DFT results

We ran derived from G0W0 from HSE06 on tetragonal ThOTe [P4/nmm] and found that its G0W0 correction to the HSE06 band gap is 0.67 eV.